DFT results

| Compound | System | Theory | Remark | Result |
|---|---|---|---|---|
| metal-ferroelectric-metal stack of (001)-oriented P4mm PbZr₀.₅Ti₀.₅O₃ and Pt(001) electrodes at zero bias | 17 cation planes thick, ending in (Zr,Ti)O2, ordered alloy, fcc Pt strained to fit the film, abrupt single-domain model, planes counted from the interface that the polarization points away from | r2SCAN+rVV10 | not checked against measurements | DOS at the Fermi level in cation layer 13 0.00026 per eV per cation; DOS at the Fermi level in cation layer 14 0.00042 per eV per cation; DOS at the Fermi level in cation layer 15 0.0089 per eV per cation; DOS at the Fermi level in cation layer 16 0.022 per eV per cation; DOS at the Fermi level in cation layer 17 0.12 per eV per cation |
| a shorted capacitor of tetragonal (P4mm) PbTiO3 (001) between Ir-ended IrAl(001) electrodes | 16 cation planes thick, ending in TiO2 below and PbO above, CsCl-type IrAl strained to fit the film, abrupt single-domain model, polarized toward the top interface, planes counted from the interface that the polarization points away from | r2SCAN+rVV10 | not checked against measurements; the electrode is strained by up to 8.3% | DOS at the Fermi level in cation layer 13 0.00098 per eV per cation; DOS at the Fermi level in cation layer 14 0.0020 per eV per cation; DOS at the Fermi level in cation layer 15 0.026 per eV per cation; DOS at the Fermi level in cation layer 16 0.095 per eV per cation |
| a shorted capacitor of tetragonal (P4mm) PbTiO3 (001) between Ni-ended NiAl(001) electrodes | 17 cation planes thick, ending in PbO, CsCl-type NiAl strained to fit the film, abrupt single-domain model, planes counted from the interface that the polarization points away from | r2SCAN+rVV10 | not checked against measurements | DOS at the Fermi level in cation layer 13 4.7e-05 per eV per cation; DOS at the Fermi level in cation layer 14 0.00091 per eV per cation; DOS at the Fermi level in cation layer 15 0.0034 per eV per cation; DOS at the Fermi level in cation layer 16 0.016 per eV per cation; DOS at the Fermi level in cation layer 17 0.12 per eV per cation |
| P4mm BaTiO₃(001) slab between two SrO-terminated SrRuO₃(001) electrodes held at the same potential | 17 cation planes thick, ending in TiO2, cubic perovskite SrRuO3 strained to fit the film, abrupt single-domain model, planes counted from the interface that the polarization points away from | r2SCAN+rVV10 | not checked against measurements | DOS at the Fermi level in cation layer 13 0.00026 per eV per cation; DOS at the Fermi level in cation layer 14 2.9e-05 per eV per cation; DOS at the Fermi level in cation layer 15 0.0038 per eV per cation; DOS at the Fermi level in cation layer 16 0.0012 per eV per cation; DOS at the Fermi level in cation layer 17 0.063 per eV per cation |
| P4mm KNbO₃(001) slab between two IrO₂-terminated SrIrO₃(001) electrodes held at the same potential | 17 cation planes thick, ending in KO, cubic perovskite SrIrO3 strained to fit the film, abrupt single-domain model, planes counted from the interface that the polarization points away from | r2SCAN+rVV10 | not checked against measurements | DOS at the Fermi level in cation layer 13 1.4e-05 per eV per cation; DOS at the Fermi level in cation layer 14 0.0010 per eV per cation; DOS at the Fermi level in cation layer 15 0.0014 per eV per cation; DOS at the Fermi level in cation layer 16 0.029 per eV per cation; DOS at the Fermi level in cation layer 17 0.013 per eV per cation |
| P4mm PbZr₀.₅Ti₀.₅O₃(001) slab between two RuO₂-terminated SrRuO₃(001) electrodes held at the same potential | 17 cation planes thick, ending in PbO, ordered alloy, cubic perovskite SrRuO3 strained to fit the film, abrupt single-domain model, planes counted from the interface that the polarization points away from | r2SCAN+rVV10 | not checked against measurements | DOS at the Fermi level in cation layer 13 3.4e-05 per eV per cation; DOS at the Fermi level in cation layer 14 0.00063 per eV per cation; DOS at the Fermi level in cation layer 15 0.0027 per eV per cation; DOS at the Fermi level in cation layer 16 0.027 per eV per cation; DOS at the Fermi level in cation layer 17 0.11 per eV per cation |
| metal-ferroelectric-metal stack of (001)-oriented P4mm PbTiO₃ and Pd(001) electrodes at zero bias | 17 cation planes thick, ending in PbO, fcc Pd strained to fit the film, abrupt single-domain model, planes counted from the interface that the polarization points away from | r2SCAN+rVV10 | not checked against measurements | DOS at the Fermi level in cation layer 13 0.00010 per eV per cation; DOS at the Fermi level in cation layer 14 0.00085 per eV per cation; DOS at the Fermi level in cation layer 15 0.0032 per eV per cation; DOS at the Fermi level in cation layer 16 0.019 per eV per cation; DOS at the Fermi level in cation layer 17 0.098 per eV per cation |
| P4mm PbTiO₃(001) slab between two SrO-terminated SrNbO₃(001) electrodes held at the same potential | 17 cation planes thick, ending in TiO2, cubic perovskite SrNbO3 strained to fit the film, abrupt single-domain model, planes counted from the interface that the polarization points away from | r2SCAN+rVV10 | not checked against measurements | DOS at the Fermi level in cation layer 13 1.1 per eV per cation; DOS at the Fermi level in cation layer 14 0.013 per eV per cation; DOS at the Fermi level in cation layer 15 1.6 per eV per cation; DOS at the Fermi level in cation layer 16 0.012 per eV per cation; DOS at the Fermi level in cation layer 17 1.1 per eV per cation |
| shorted TiC/BaTiO₃/TiC ferroelectric capacitor (tetragonal P4mm film, all layers (001)-oriented) | 16 cation planes thick, ending in TiO2 below and BaO above, rock-salt TiC strained to fit the film, abrupt single-domain model, polarized away from the top interface, planes counted from the interface that the polarization points away from | r2SCAN+rVV10 | not checked against measurements; the electrode is strained by up to 8.2% | DOS at the Fermi level in cation layer 13 0.0019 per eV per cation; DOS at the Fermi level in cation layer 14 0.14 per eV per cation; DOS at the Fermi level in cation layer 15 0.0020 per eV per cation; DOS at the Fermi level in cation layer 16 0.14 per eV per cation |
| a shorted capacitor of tetragonal (P4mm) PbTiO3 (001) between SrO-ended SrIrO3(001) electrodes | 17 cation planes thick, ending in TiO2, cubic perovskite SrIrO3 strained to fit the film, abrupt single-domain model, planes counted from the interface that the polarization points away from | r2SCAN+rVV10 | not checked against measurements | DOS at the Fermi level in cation layer 13 1.4e-05 per eV per cation; DOS at the Fermi level in cation layer 14 2.2e-05 per eV per cation; DOS at the Fermi level in cation layer 15 0.0022 per eV per cation; DOS at the Fermi level in cation layer 16 0.00071 per eV per cation; DOS at the Fermi level in cation layer 17 0.011 per eV per cation |
| metal-ferroelectric-metal stack of (001)-oriented P4mm KNbO₃ and Pt(001) electrodes at zero bias | 17 cation planes thick, ending in KO, fcc Pt strained to fit the film, abrupt single-domain model, planes counted from the interface that the polarization points away from | r2SCAN+rVV10 | not checked against measurements | DOS at the Fermi level in cation layer 13 6.7e-06 per eV per cation; DOS at the Fermi level in cation layer 14 0.0037 per eV per cation; DOS at the Fermi level in cation layer 15 0.00018 per eV per cation; DOS at the Fermi level in cation layer 16 0.045 per eV per cation; DOS at the Fermi level in cation layer 17 0.019 per eV per cation |
| a shorted capacitor of wurtzite AlN (0001) between Ti-ended TiN(111) electrodes | 16 cation planes thick, rock-salt TiN strained to fit the film, abrupt single-domain model, planes counted from the interface that the polarization points away from | r2SCAN+rVV10 | not checked against measurements | DOS at the Fermi level in cation layer 13 2.5e-05 per eV per cation; DOS at the Fermi level in cation layer 14 0.00015 per eV per cation; DOS at the Fermi level in cation layer 15 0.0014 per eV per cation; DOS at the Fermi level in cation layer 16 0.0037 per eV per cation |
| shorted TiN/PbTiO₃/TiN ferroelectric capacitor (tetragonal P4mm film, all layers (001)-oriented) | 16 cation planes thick, ending in TiO2 below and PbO above, rock-salt TiN strained to fit the film, abrupt single-domain model, polarized toward the top interface, planes counted from the interface that the polarization points away from | r2SCAN+rVV10 | not checked against measurements; the electrode is strained by up to 8.1% | DOS at the Fermi level in cation layer 13 0.52 per eV per cation; DOS at the Fermi level in cation layer 14 0.029 per eV per cation; DOS at the Fermi level in cation layer 15 0.62 per eV per cation; DOS at the Fermi level in cation layer 16 0.34 per eV per cation |
| (001)-oriented ferroelectric BaTiO₃ film (P4mm) sandwiched between short-circuited nickel-terminated NiAl(001) electrodes | 17-cation-layer film, BaO termination, CsCl-structured NiAl strained to the film lattice, abrupt monodomain model, polarization pointing from the first layer to the last | r2SCAN+rVV10 | not checked against measurements | DOS at the Fermi level in cation layer 13 3.8e-06 per eV per cation; DOS at the Fermi level in cation layer 14 0.0011 per eV per cation; DOS at the Fermi level in cation layer 15 0.00030 per eV per cation; DOS at the Fermi level in cation layer 16 0.016 per eV per cation; DOS at the Fermi level in cation layer 17 0.036 per eV per cation |
| a shorted capacitor of tetragonal (P4mm) BaTiO3 (001) between SrO-ended SrVO3(001) electrodes | 17 cation planes thick, ending in TiO2, cubic perovskite SrVO3 strained to fit the film, abrupt single-domain model, planes counted from the interface that the polarization points away from | r2SCAN+rVV10 | not checked against measurements | DOS at the Fermi level in cation layer 13 0.10 per eV per cation; DOS at the Fermi level in cation layer 14 0.0020 per eV per cation; DOS at the Fermi level in cation layer 15 0.22 per eV per cation; DOS at the Fermi level in cation layer 16 0.0033 per eV per cation; DOS at the Fermi level in cation layer 17 0.25 per eV per cation |
| a shorted capacitor of tetragonal (P4mm) BaTiO3 (001) between Co-ended CoAl(001) electrodes | 16 cation planes thick, ending in TiO2 below and BaO above, CsCl-type CoAl strained to fit the film, abrupt single-domain model, polarized toward the top interface, planes counted from the interface that the polarization points away from | r2SCAN+rVV10 | not checked against measurements | DOS at the Fermi level in cation layer 13 0.048 per eV per cation; DOS at the Fermi level in cation layer 14 0.0020 per eV per cation; DOS at the Fermi level in cation layer 15 0.26 per eV per cation; DOS at the Fermi level in cation layer 16 0.021 per eV per cation |
| metal-ferroelectric-metal stack of (001)-oriented P4mm BaTiO₃ and Au(001) electrodes at zero bias | 16 cation planes thick, ending in TiO2 below and BaO above, fcc Au strained to fit the film, abrupt single-domain model, polarized toward the top interface, planes counted from the interface that the polarization points away from | r2SCAN+rVV10 | not checked against measurements | DOS at the Fermi level in cation layer 13 0.00066 per eV per cation; DOS at the Fermi level in cation layer 14 0.00021 per eV per cation; DOS at the Fermi level in cation layer 15 0.0087 per eV per cation; DOS at the Fermi level in cation layer 16 0.020 per eV per cation |
| P4mm BaTiO₃(001) slab between two SrO-terminated SrMoO₃(001) electrodes held at the same potential | 17 cation planes thick, ending in TiO2, cubic perovskite SrMoO3 strained to fit the film, abrupt single-domain model, planes counted from the interface that the polarization points away from | r2SCAN+rVV10 | not checked against measurements | DOS at the Fermi level in cation layer 13 0.40 per eV per cation; DOS at the Fermi level in cation layer 14 0.0060 per eV per cation; DOS at the Fermi level in cation layer 15 0.50 per eV per cation; DOS at the Fermi level in cation layer 16 0.0055 per eV per cation; DOS at the Fermi level in cation layer 17 0.20 per eV per cation |
| metal-ferroelectric-metal stack of (001)-oriented P4mm KNbO₃ and Ag(001) electrodes at zero bias | 17 cation planes thick, ending in NbO2, fcc Ag strained to fit the film, abrupt single-domain model, polarity named as it started, planes counted from the interface that the polarization points away from | r2SCAN+rVV10 | not checked against measurements; the film lost most of its polarization as it relaxed | DOS at the Fermi level in cation layer 13 0.74 per eV per cation; DOS at the Fermi level in cation layer 14 0.0083 per eV per cation; DOS at the Fermi level in cation layer 15 0.57 per eV per cation; DOS at the Fermi level in cation layer 16 0.0076 per eV per cation; DOS at the Fermi level in cation layer 17 0.57 per eV per cation |